Computed values

8H-ZnS was studied in HSE06@PBE, where its calculated VBM–CBM gap equals 3.33 eV. In experiments on it, the band gap is 3.83 eV (8H).